We ran ωB97M-V//ωB97X-D3(BJ) on the gas-phase dissociation SiMe(NMe2)2⁺ → Si(NMe2)2⁺ + CH3 (remark: not checked against measurements) and found that its dissociation energy (T = 0 K) is 4.20 eV.
When the gas-phase dissociative electron attachment e⁻ + isoprene → CH3C(CH2)CHCH⁻ + H (parent molecule: 2-methyl-1,3-butadiene) is calculated with B2GP-PLYP-D3(BJ)//ωB97X-D3(BJ) (remark: not checked against measurements), the thermochemical threshold at 0 K is 3.64 eV.
We ran HSE06-D3(BJ)//r²SCAN+rVV10 on the reaction H* + H* → H2(g) (recombinative desorption) at neighbouring atoms of two dimers in one row (Si-H and Si-H) on H-covered Si(001)-2×1, with one P atom just under the site (2.36 nm² cell) (remark: not checked against measurements) and found that its desorption energy of the volatile product is 0.07 eV.
When gaseous Ir(OH) (name: hydroxoiridium) is calculated with ωB97M-V//ωB97X-D3(BJ) (remark: not a one-electron transition, so may not be a spectrum's first strong band), the weight of Ir-centered 5d orbitals in the vertical-ionization hole orbital is 100 % and the root-mean-square orbital radius r_rms of the electron removed by vertical ionization is 1.0 Å.
When an O atom (bonded to 3 In at 2.06 to 2.13 Å) in amorphous In-Ga-Zn-O (In:Ga:Zn = 5:1:3) (melt-quench model no. 2, without defects) is calculated with r2SCAN meta-GGA (remark: such values missed their lab check; a learned potential made the glass), the C_Q (e²qQ/h) of ¹⁷O is 6.34 MHz and the ηQ is 0.41.
When the Se–Ba pair (neutral atoms, isolated) (zero of energy at infinitely separated atoms, lowest electronic state obtained) is calculated with scalar-relativistic ωB97M-V (remark: not checked against measurements), the pair potential V(r) at r = 0.7 Å is 922.8 eV, the pair potential V(r) at r = 0.8 Å is 559.0 eV, the pair potential V(r) at r = 0.9 Å is 352.3 eV, the pair potential V(r) at r = 1 Å is 232.2 eV, the pair potential V(r) at r = 1.1 Å is 157.6 eV and the pair potential V(r) at r = 1.2 Å is 108.3 eV.
When the fluorinated (110) surface of rutile GeO₂ with 5.6 terminal and 5.6 bridging F atoms per nm² is calculated with r²SCAN on r²SCAN+rVV10 geometries, the local electronic dielectric constant εel (middle of a thin slab, out of plane) is 3.9.
We ran r²SCAN + a Boltzmann size-effect model on epsilon-dititanium nitride ((110) surface orientation, [001] transport direction, no grain boundaries, purely diffuse surface scattering) (remark: not checked against measurements; its bulk resistivity comes from a calculation that missed its lab check) and found that its square-wire resistivity at 295 K and 5 nm linewidth is 21.9 μΩ-cm, its square-wire resistivity at 295 K and 10 nm linewidth is 17.2 μΩ-cm and its square-wire resistivity at 295 K and 20 nm linewidth is 15.0 μΩ-cm.